First-principles data

When La2URu2 (space group C2/c) is calculated with DFT (r2SCAN), the bulk modulus is 60 GPa.
When Ag7 In2 Mg3 (space group #139) is calculated with DFT (r2SCAN), the bulk modulus is 82 GPa.
We ran r²SCAN+rVV10 on Ag1 In1 Mg1 Se3 (space group #122) and found that its bulk modulus is 52 GPa.
We ran r²SCAN+rVV10 on Cu11 Th3 (space group #71) and found that its bulk modulus is 123 GPa.
We ran DFT (r2SCAN) on C1 Hf1 Zr1 (space group #74) and found that its bulk modulus is 142 GPa.
When C2 La2 Se1 (space group #15) is calculated with DFT (PBEsol), the bulk modulus is 77 GPa.
We ran DFT (r2SCAN) on Ga1 Ni2 S3 (space group #62) and found that its bulk modulus is 72 GPa.
We ran DFT (r2SCAN) on Cu1 Ga2 Ta1 (space group #123) and found that its bulk modulus is 160 GPa.
We ran r²SCAN+rVV10 on Al4 Nb2 Tm1 (space group #139) and found that its bulk modulus is 124 GPa.
When Cu2 Se2 Sn1 Te2 Zn1 (space group #1) is calculated with r²SCAN+rVV10, the bulk modulus is 60 GPa.
We ran r²SCAN+D4 on ZrB (zirconium monoboride) (space group #166) and found that its bulk modulus is 159 GPa.
When 1T-HfTe2 (space group P-3m1) is calculated with r²SCAN+D4, the bulk modulus is 24 GPa.
When N3 Nb1 Sc2 (space group #164) is calculated with DFT (r2SCAN), the bulk modulus is 251 GPa.
When Se3 Tb4 Tl1 (space group #139) is calculated with r²SCAN+rVV10, the bulk modulus is 78 GPa.
When As1 Sb3 Se6 (space group #146) is calculated with DFT (r2SCAN), the bulk modulus is 11 GPa.
Experimentally, FeO (NaCl type, Fm-3m) has a bulk modulus of 153 GPa. We ran r²SCAN+U on FeO (space group C2/c) and found that its bulk modulus is 162 GPa.